ZnInGaO4 (R3m), B on In's site, ordered model, charge +3, 1 unpaired electron, B relaxed off the site, no free-carrier scattering, 1e20 defects/cm³ by PBEsol (partly with r2SCAN force constants) + T-matrix and Boltzmann transport (remark: the same calculation in r2SCAN missed its lab check on dopants that give free carriers; the defect's scattering is probably a little low; leaves out scattering by the defect's spin or reorientation; the real, disordered material conducts heat much less well) => mean phonon-defect scattering rate from the force-constant change alone (0.5 THz) 0.27 ns⁻¹, mean phonon-defect scattering rate from the force-constant change alone (1 THz) 4.6 ns⁻¹, mean phonon-defect scattering rate from the force-constant change alone (1.5 THz) 25 ns⁻¹, mean phonon-defect scattering rate from the force-constant change alone (2 THz) 120 ns⁻¹, mean phonon-defect scattering rate from the force-constant change alone (3 THz) 130 ns⁻¹, mean phonon-defect scattering rate from the force-constant change alone (4 THz) 140 ns⁻¹
beta-Ga2O3 (C2/m), interstitial Zn, charge +2, no free-carrier scattering, 1e20 defects/cm³ by r2SCAN + T-matrix and Boltzmann transport (remark: this method missed its lab check on dopants that give free carriers; the defect's scattering is probably a little low) => mean phonon-defect scattering rate from the force-constant change alone (1.5 THz) 5.7 ns⁻¹, mean phonon-defect scattering rate from the force-constant change alone (2 THz) 31 ns⁻¹, mean phonon-defect scattering rate from the force-constant change alone (3 THz) 160 ns⁻¹, mean phonon-defect scattering rate from the force-constant change alone (4 THz) 140 ns⁻¹, mean phonon-defect scattering rate from the force-constant change alone (6 THz) 160 ns⁻¹
ZnTe, In_Zn, charge +1, no free-carrier scattering, 1e20 defects/cm³ by r2SCAN + T-matrix and Boltzmann transport (remark: this method missed its lab check on dopants that give free carriers; the defect's scattering is probably a little low; the change in the bonds probably reaches beyond the atoms calculated) => mean phonon-defect scattering rate from the force-constant change alone (0.5 THz) 0.014 ns⁻¹, mean phonon-defect scattering rate from the force-constant change alone (1 THz) 0.39 ns⁻¹, mean phonon-defect scattering rate from the force-constant change alone (1.5 THz) 6.8 ns⁻¹, mean phonon-defect scattering rate from the force-constant change alone (2 THz) 8.0 ns⁻¹
ZnO, B_O, charge +3, B relaxed off the site, like an interstitial beside a vacancy, no free-carrier scattering, 1e20 defects/cm³ by HSE06 (partly with r2SCAN force constants) + T-matrix and Boltzmann transport (remark: the same calculation in r2SCAN missed its lab check on dopants that give free carriers; the defect's scattering is probably a little low; from a small supercell, whose images affect the defect strongly; the force constants are rough) => mean phonon-defect scattering rate from the force-constant change alone (1.5 THz) 120 ns⁻¹, mean phonon-defect scattering rate from the force-constant change alone (2 THz) 170 ns⁻¹, mean phonon-defect scattering rate from the force-constant change alone (3 THz) 160 ns⁻¹, mean phonon-defect scattering rate from the force-constant change alone (4 THz) 180 ns⁻¹
GaAs, Ta_i, charge +2, 3 unpaired electrons, no free-carrier scattering, 1e20 defects/cm³ by r2SCAN + T-matrix and Boltzmann transport (remark: this method missed its lab check on dopants that give free carriers; the defect's scattering is probably a little low; leaves out scattering by the defect's spin or reorientation) => mean phonon-defect scattering rate from the force-constant change alone (0.5 THz) 0.017 ns⁻¹, mean phonon-defect scattering rate from the force-constant change alone (1 THz) 0.33 ns⁻¹, mean phonon-defect scattering rate from the force-constant change alone (1.5 THz) 3.5 ns⁻¹, mean phonon-defect scattering rate from the force-constant change alone (2 THz) 64 ns⁻¹, mean phonon-defect scattering rate from the force-constant change alone (3 THz) 97 ns⁻¹, mean phonon-defect scattering rate from the force-constant change alone (4 THz) 140 ns⁻¹
InAs, W_In, charge +1, 2 unpaired electrons, no free-carrier scattering, 1e20 defects/cm³ by r2SCAN + T-matrix and Boltzmann transport (remark: this method missed its lab check on dopants that give free carriers; the defect's scattering is probably a little low; leaves out scattering by the defect's spin or reorientation; the host's gap nearly or wholly closes in this functional) => mean phonon-defect scattering rate from the force-constant change alone (0.5 THz) 0.027 ns⁻¹, mean phonon-defect scattering rate from the force-constant change alone (1 THz) 1.5 ns⁻¹, mean phonon-defect scattering rate from the force-constant change alone (1.5 THz) 18 ns⁻¹, mean phonon-defect scattering rate from the force-constant change alone (2 THz) 59 ns⁻¹
zinc-blende Ge0.5Si0.5, Cr_Ge, ordered model, charge -1, 3 unpaired electrons, no free-carrier scattering, 1e20 defects/cm³ by HSE06 (partly with r2SCAN force constants) + T-matrix and Boltzmann transport (remark: the same calculation in r2SCAN missed its lab check on dopants that give free carriers; leaves out scattering by the defect's spin or reorientation; rough, as its electronic state depends on the k-points; the real, disordered material conducts heat much less well; rough, as an atom is too loosely held to be harmonic) => mean phonon-defect scattering rate from the force-constant change alone (0.5 THz) 1200 ns⁻¹, mean phonon-defect scattering rate from the force-constant change alone (1 THz) 46 ns⁻¹, mean phonon-defect scattering rate from the force-constant change alone (1.5 THz) 29 ns⁻¹, mean phonon-defect scattering rate from the force-constant change alone (2 THz) 37 ns⁻¹, mean phonon-defect scattering rate from the force-constant change alone (3 THz) 110 ns⁻¹, mean phonon-defect scattering rate from the force-constant change alone (4 THz) 83 ns⁻¹
AlAs, Ni_Al, neutral, 3 unpaired electrons, 1e20 defects/cm³ by r2SCAN + T-matrix and Boltzmann transport (remark: this method missed its lab check; leaves out scattering by the defect's spin or reorientation) => mean phonon-defect scattering rate from the force-constant change alone (0.5 THz) 0.0065 ns⁻¹, mean phonon-defect scattering rate from the force-constant change alone (1 THz) 0.10 ns⁻¹, mean phonon-defect scattering rate from the force-constant change alone (1.5 THz) 0.50 ns⁻¹, mean phonon-defect scattering rate from the force-constant change alone (2 THz) 1.4 ns⁻¹, mean phonon-defect scattering rate from the force-constant change alone (3 THz) 11 ns⁻¹, mean phonon-defect scattering rate from the force-constant change alone (4 THz) 28 ns⁻¹